Simulation summary

PBE+D3(BJ) run on monoclinic ordered Hf₀.₅Ti₀.₅SSe [Pm], substitutional nitrogen impurity at the sulfur site (NS) (next to 2 Hf and 1 Ti), site fraction 1/8 finished: substitution energy = 1.0 eV
r²SCAN run on orthorhombic KY₂CuS₄ [Cmcm], substitutional palladium impurity at the copper site (PdCu), site fraction 1/4 finished: substitution energy = 0.9 eV
SevenNet-l3i5 (machine-learned potential) run on cubic PtCu₃ [Pm-3m], substitutional zinc impurity at the platinum site (ZnPt), site fraction 1/8 finished: substitution energy = 0.4 eV
r²SCAN run on monoclinic ordered Si₀.₅Ge₀.₁₂₅Sn₀.₃₇₅ [Cm], substitutional bismuth impurity at the germanium site (BiGe), site fraction 1/4 (remark: doubtful: it includes the strain energy of another functional's geometry) finished: substitution energy = 1.0 eV